Simulation summary

FeMo2Ni2 (space group C2/m) by LDA (remark: not the ground state; doubtful: it includes the strain energy of another functional's geometry) => energy of mixing from Fe3Ni2 and Mo3Ni2 in the C2/m structure -16.82 meV/atom